Formula & Symmetry & Functional & Remark & Result \\
\hline
tetragonal Ca2Ag5Zn2Al & No. 127 & DFT (r2SCAN) & - & number of 4d electrons per silver atom in filled states 9.8; occupied Ag 4d band center relative to the Fermi level -5.22 eV; number of 3d electrons per zinc atom in filled states 10; occupied Zn 3d band center relative to the Fermi level -7.77 eV; number of 3p electrons per aluminum atom in filled states 2.8; occupied Al 3p band center relative to the Fermi level -2.87 eV \\
cubic SrCoZn3 & No. 221 & DFT (r2SCAN) & - & density of electronic states at ε_F 0.48 per eV per atom \\
orthorhombic Zn2InPN4 & No. 31 & r2SCAN shifted to the HSE06 gap & - & direct absorption edge (α = 1 μm⁻¹) 3.32 eV; computed absorption onset relative to the band gap 0.50 eV; direct absorption edge (α = 10 μm⁻¹) 4.63 eV; direct optical absorption coefficient α at λ = 589 nm 0.00 per μm; ideal solar cell efficiency η (thickness L = 0.5 μm, direct absorption) 2.0 % \\
tetragonal Mg4RhPd & No. 123 & DFT (r2SCAN) & - & Bader partial charge averaged over Mg sites 1.44 e; Bader partial charge averaged over Rh sites -3.03 e; Bader partial charge averaged over Pd sites -2.74 e \\
trigonal ScZr2N3 & No. 164 & DFT (r2SCAN) & - & average Bader volume of Sc 8.9 Å³; average Bader volume of Zr 11.3 Å³; average Bader volume of N 13.1 Å³ \\
perovskite-type LuRh3B & - & DFT (r2SCAN) & - & mean Rh spin magnetic moment including the spin polarization it induces 0.15 Bohr magnetons \\
tetragonal Sc2RuGe2 & No. 127 & DFT (r2SCAN) & elastically unstable & C11 103 GPa; C12 251 GPa; C13 73.8 GPa; C33 194 GPa; C44 81.8 GPa; C66 99.7 GPa \\
triclinic CrTi(PO4)3 & No. 1 & r2SCAN+U & - & formation enthalpy -2.42 eV per atom \\